Simulation summary

YAuOS (space group Cmme)
functional: DFT-r2SCAN
remark: doubtful
hole eff. mass (directional harmonic avg.): 0.333 m0